Computed values

* zinc blende GaN with Sr on 4.17% of the cation sites and Ge on 4.17% of the cation sites, stress-free, one quasi-random Ga44Sr2Ge2N48 cell: r²SCAN (remark: not checked against measurements) relative energy (wurtzite phase = 0) 32.6 meV per formula unit
* rock salt-type AlN:Sr,Ge (4.17% Sr, 4.17% Ge, relative to all cations), fully relaxed, single Al<sub>44</sub>Sr<sub>2</sub>Ge<sub>2</sub>N<sub>48</sub> SQS: HSE06 on r2SCAN+rVV10 geometries (remark: the same calculation in r2SCAN+rVV10 missed its lab check) relative energy (wurtzite phase = 0) 414.6 meV per formula unit